Calculated properties

tetragonal AlCu2Ta (space group #123), (110)-oriented surface, 4.0 Å film; TM (remark: doubtful: it includes the strain energy of another functional's geometry); E_surf: 2.1 J/m^2
orthorhombic Cd2S2TeZn (space group #44), (100)-oriented surface, 6.2 Å film; DFT-PBEsol (remark: doubtful: the cells may differ in a second way, such as a distortion that only some of them made, so their differences needn't come from the stated change); E_surf: 0.4 J/m^2
Sr2O5I (space group C2), (100) surface, 4.5 Å film; DFT-PBEsol; E_surf: 1.0 J/m^2
V5RhPt4 (space group P4/mmm), (110) surface, 7.6 Å film; HSE12s (remark: doubtful: it includes the strain energy of another functional's geometry); E_surf: 2.9 J/m^2
CuGa2AsSe2 (space group Cmc21), (110) surface, 11.9 Å film; PBEsol+D3(BJ) (remark: doubtful: it includes the strain energy of another functional's geometry); E_surf: 0.7 J/m^2
tetragonal Al4Fe3 (space group #139), (100)-oriented surface, 7.4 Å film; DFT (r2SCAN) (remark: doubtful: it includes the strain energy of another functional's geometry); E_surf: 2.1 J/m^2
orthorhombic Au5GaSc6 (space group #65), (010)-oriented surface, 7.1 Å film; vdW-DF3-opt1 (remark: doubtful: it includes the strain energy of another functional's geometry); E_surf: 1.3 J/m^2
hexagonal Mn5Si (space group #189), (10-10)-oriented surface, 11.0 Å film; DFT-PBEsol (remark: doubtful); E_surf: 3.1 J/m^2